DFT results

r2SCAN+rVV10 gives TiIrO₄ (1 1 0) in I4₁md (slab thickness = 4.6 Å) a theoretical energy band gap of 0.0 eV.

PBEsol predicts that neutral Gaᵢ in Mg₂Pt₃Ga₂ in R3̄m (calculated in a cell of 28 atoms) has a density of states within about 0.4 eV of the Fermi energy of 0.217 states/eV per atom.